{"formula": "B19 IrW", "xc": "r²SCAN+SOC", "theoretical E_gap [eV]": 0.00}
{"formula": "BrHSTl2", "sg": "P21/m, monoclinic", "case": "uniaxially strained by -2% along [100]", "xc": "RS-DDH", "theoretical E_gap [eV]": 2.65}
{"formula": "BN", "sg": "F-43m, cubic", "expt.": "band gap 6.4 eV (zincblende, 300 K, indirect)", "xc": "DFT (LDA)", "theoretical E_gap [eV]": 4.47}
{"formula": "Ag4CaLi2Sr5", "sg": "C2/m, monoclinic", "xc": "DFT-HSE06", "theoretical E_gap [eV]": 0.00}
{"formula": "Ba2H6Zn", "sg": "P-3m1, trigonal", "case": "(0001) biaxial strain, ε = +1.2%", "xc": "DSH", "theoretical E_gap [eV]": 3.20}
{"formula": "Hg2SSe4TeZn4", "sg": "C2, monoclinic", "xc": "DFT-HSE06", "theoretical E_gap [eV]": 1.28}
{"formula": "As4BeHgPb2", "sg": "I-42m, tetragonal", "case": "with the lattice vectors of BeHgSn2As4", "xc": "DFT-r2SCAN", "theoretical E_gap [eV]": 0.00}
{"formula": "Mg3InAlS6", "sg": "R3m", "xc": "optB88-vdW+U", "theoretical E_gap [eV]": 0.67}